First-principles data

At the optB88-vdW//r2SCAN+rVV10 level, the reaction HfCl4 → HfCl3* + Cl* at a full inhibitor layer of butylphosphonic acid (bound by BuPO3H2 + OH* → PC4H10O3* + H2O; 3.3 per nm²) on amorphous HfO2 film surface with an areal OH density of 6.7/nm² (1.19 nm² periodic slab model) (remark: not checked against measurements; one patch of a glass that a learned potential made) shows an energy of the adsorbed products relative to the separated reactants of -1.27 eV.
At the r2SCAN+rVV10 level, the reaction GeCl2(g) → GeCl2* (addition to dangling bonds; the Ge atom bridges the two sites) at two neighbouring atoms of a step's edge (bare Si and bare Si) on Si(001)-(2×1):H surface with SB steps of the nonrebonded type, bare only at the reaction site (4.73 nm² simulation cell) (remark: not checked against measurements) shows an E(product) − E(separated reactants) of -1.80 eV.
According to rev-vdW-DF2//r2SCAN+rVV10, the reaction Ru(EtCp)(NC4H4) → Ru(NC4H4)* + EtCp* (Ru(EtCp)(NC4H4) = (ethylcyclopentadienyl)(pyrrolyl)ruthenium) on bare Cu(111) surface (0.88 nm² periodic slab model) (remark: not checked against measurements) has an energy of the adsorbed products relative to the separated reactants of -0.01 eV.
According to r2SCAN+rVV10//rev-vdW-DF2, the reaction Mo(NH2)(PF3)* → Mo(NH)(PF3)* + H* on Mo/N-terminated β-Mo2N(001) (remark: this method puts whole depositions too far uphill) has a ΔE of reaction with adsorbates at infinite separation of -0.13 eV.
At the rev-vdW-DF2 level, loss of the CH3NC(CH3)NCH2 ligand from Ir(CH3NC(CH3)NCH2)* to the Ir(111) surface, leaving Ir* (remark: this method puts whole depositions too far uphill) shows a ΔE of reaction with adsorbates at infinite separation of 0.13 eV.
At the rev-vdW-DF2 level, the reaction of adsorbed H2O with adsorbed O to give 2 adsorbed OH on Pt(111) (remark: not checked against measurements) shows a ΔE of reaction with adsorbates at infinite separation of 0.62 eV.
According to optB88-vdW//rev-vdW-DF2, the elementary step AlBr2I* → AlBr2* + I* on the Al-terminated (110) surface of γ-TiAl (remark: this method puts whole depositions too far uphill) has a ΔE of reaction with adsorbates at infinite separation of -0.02 eV.
According to rev-vdW-DF2, the decomposition of adsorbed SiOC(CH3)(CHC(CH3)(O)) to adsorbed acetylacetonate and adsorbed atomic silicon on the (111) surface of molybdenum (acac: acetylacetonate) (remark: not checked against measurements) has a ΔE of reaction with adsorbates at infinite separation of -0.73 eV.
According to r2SCAN+rVV10//rev-vdW-DF2, the reaction RuOF4* → RuF4* + O* on Ru(0001) (remark: this method puts whole depositions too far uphill) has a ΔE of reaction with adsorbates at infinite separation of -0.90 eV.
According to rev-vdW-DF2, the surface reaction Al(N(CH3)2)(acac)(ads) → Al(N(CH3)2)(ads) + acac(ads) on RhAl(110) with Al/Rh termination (acac: acetylacetonate) (remark: this method puts whole depositions too far uphill) has a ΔE of reaction with adsorbates at infinite separation of 1.17 eV.
According to rev-vdW-DF2//r2SCAN+rVV10, the reaction [C5H14NSi]* + SiH2I2 → I* + [C5H14NSi]SiH2I* at a full inhibitor layer of (dimethylamino)trimethylsilane (bound by SiMe3(NMe2) → SiC5H14N* + ½ H2; 2.0 per nm²) on bare W(110) surface (1.48 nm² periodic slab model) (remark: not checked against measurements; a product has no bond to the surface, and might desorb; other bonds change too) has an energy of the adsorbed products relative to the separated reactants of -1.97 eV.
At the HSE06-D3(BJ)//r2SCAN+rVV10 level, the reaction BuCCH → C6H9* + H* (by C-H scission, opening one of the surface's Si-O bonds; BuCCH = 1-hexyne) on methylated a-SiO2 (SiOCH model) with 2.8 Si-CH3 and 1.4 OH per nm² (1.45 nm² periodic slab model) (remark: not checked against measurements; one patch of a glass that a learned potential made; the slab may have a lower form) shows a reaction energy from the separated reactants to the adsorbed products, with the surface annealed of -0.51 eV.
According to r2SCAN+rVV10, the reaction MoCl5 → MoCl4* + Cl* on bare Rh(111) surface (0.99 nm² periodic slab model) (remark: not checked against measurements; r2SCAN+rVV10's magnetism here may be an artefact) has a reaction energy from the separated reactants to the adsorbed products, with the surface annealed of -5.43 eV.
According to rev-vdW-DF2, the reaction TiCp2* + H* → Ti(Cp)* + CpH* on Si-terminated C54-TiSi2(111) (remark: this method puts whole depositions too far uphill) has a ΔE of reaction with adsorbates at infinite separation of -0.64 eV.
According to RPBE//rev-vdW-DF2, SiH2Br* → SiHBr* + H* on the Si-terminated NbSi2(10-12) surface (remark: not checked against measurements) has a ΔE of reaction with adsorbates at infinite separation of -0.34 eV.
According to HSE06-D3(BJ)//r2SCAN+rVV10, the reaction [C6H5N]H* + HfCl4 → [C6H5N]HfCl3* + HCl at a full inhibitor layer of aniline (bound by aniline + OH* → C6H6N* + H2O; 3.6 per nm²) on wurtzite CoO(0001) with 5.7 bridging OH per nm² (a model of cobalt's native oxide) (1.40 nm² cell) (remark: not checked against measurements; other bonds change too) has a ΔE, separated reactants → separated products of 1.31 eV.
At the optB88-vdW//rev-vdW-DF2 level, the reaction MoO2Cl2* + SiI3* → MoO2Cl* + SiClI3* on Si-terminated Mo3Si(110) (remark: this method puts whole depositions too far uphill) shows a ΔE of reaction with adsorbates at infinite separation of 0.11 eV.
According to rev-vdW-DF2//r2SCAN+rVV10, the etch step F2(g) → F (on 1 Al) + F (on 1 O) (F2 breaking its F-F bond) on bare (0001) surface of α-Al2O3 (lateral cell size: 1.37 nm²) (remark: not checked against measurements) has an energy change on forming the product from the separated reactants of -3.08 eV.
According to r2SCAN+rVV10, the reaction [C2H3O2]* + MoCp2H2 → H* + [C2H3O2]MoH(C5H5)2* (MoCp2H2 = bis(cyclopentadienyl)dihydridomolybdenum) at a full inhibitor layer of acetic acid (bound by AcOH → C2H3O2* + ½ H2; 5.6 per nm²) on bare TiN(100) surface (1.78 nm² periodic slab model) (remark: not checked against measurements) has an energy of the adsorbed products relative to the separated reactants of 1.59 eV.
At the optB88-vdW//rev-vdW-DF2 level, the reaction chain-C6* → CCCCC* + C* on Si-terminated tetragonal MoSi2(112) (chain-C6: a chain of bare carbon atoms) (remark: not checked against measurements; the surface itself rearranges) shows a ΔE of reaction with adsorbates at infinite separation of 0.79 eV.
At the optB88-vdW//r2SCAN+rVV10 level, the reaction N-H* + Hf(NMe2)4 → N-Hf(NMe2)3* + HNMe2 (Hf(NMe2)4 = tetrakis(dimethylamido)hafnium) at a full inhibitor layer of HCOOH (bound by HCOOH + NH2* → CHO2* + NH3; 4.3 per nm²), less one molecule per cell, on NH2/NH-terminated amorphous Si3N4 (4.3 NH2/nm², 4.3 NH/nm²) (1.16 nm² periodic slab model) (remark: not checked against measurements; its edge-sharing tetrahedra may be unusually reactive; one patch of a glass that a learned potential made; the slab has a lower form) shows an energy of the adsorbed products relative to the separated reactants of -1.22 eV.
According to optB88-vdW//rev-vdW-DF2, the cyclo[CH(SiH3)CHCHCHCH](a) → Cp(a) + SiH3(a) step on a CoSi2(111) slab with Si termination (remark: not checked against measurements) has a ΔE of reaction with adsorbates at infinite separation of -0.50 eV.
At the optB88-vdW//rev-vdW-DF2 level, CH2CH* → C2H2* + H* on the Al-terminated Al3Ta(110) surface (remark: not checked against measurements) shows a ΔE of reaction with adsorbates at infinite separation of 0.59 eV.
At the r2SCAN+rVV10//rev-vdW-DF2 level, the elementary step CH2CC(C)CHCHC* → CH2CCCHCHC* + C* on NiSi(111) with mixed Ni/Si termination (remark: not checked against measurements; the surface itself rearranges) shows a ΔE of reaction with adsorbates at infinite separation of -0.09 eV.